Formula & Symmetry & Theory & Shear modulus [GPa] & Young's modulus [GPa] \\
\hline
Bi2WO4(TeO3)2 & C2/c & r2SCAN+rVV10 & 30 & 79 \\
312 MAX phase SnHf3C2 & - & r²SCAN & 119 & 290 \\
Y4OSe3 & I4/mmm, #139 & r²SCAN & 40 & 105 \\
ordered CuGa0.5Al0.5Se2 & I-4, #82 & r2SCAN+rVV10 & 32 & 83 \\
LuLi3Cl6 & C2, #5 & r²SCAN & 13 & 32 \\
SmIrIn2 & Cmcm & r²SCAN & 34 & 91 \\
Cu3GeSe4 & I-42m, #121 & r2SCAN+rVV10 & 26 & 70 \\
Nb4As3 & Cmcm, #63 & r²SCAN & 84 & 217 \\
SnIn4O8 & C2/m, #12 & r²SCAN & 40 & 103 \\
ThCr2Si2-type Ir2YSi2 & - & PBEsol & 112 & 282 \\
InCuTeS & I212121, #24 & r2SCAN+rVV10 & 23 & 61 \\
Zr3Tm4O12 & P-1, #2 & r2SCAN+rVV10 & 84 & 219 \\
MnMgGe & P4/nmm, #129 & r²SCAN & 45 & 111 \\
W3Ta13 & Pm-3m, #221 & r²SCAN & 67 & 184 \\
MnP-type PdSi & - & r²SCAN & 67 & 176 \\
B20 CoSi & - & r²SCAN & 133 & 337 \\
Au3Co5 & Cmmm, #65 & r²SCAN & 62 & 165 \\
GaCuCa2 & P21/m, #11 & PBEsol & 17 & 44 \\
ordered Ga0.5Al0.5O & R-3m, #166 & r²SCAN & 134 & 320 \\
GaPd2Te & P21/c, #14 & r²SCAN & 31 & 84 \\
AlNi2Ho2 & Immm, #71 & r²SCAN & 40 & 106 \\
ZnPd2Sc & I4/mmm, #139 & r²SCAN & 52 & 139 \\
CuMg24Ni7O32 & P4/mmm & r2SCAN+U & 106 & 266 \\
ordered CdTe0.5S0.5 & Pna21, #33 & r2SCAN+rVV10 & 15 & 40 \\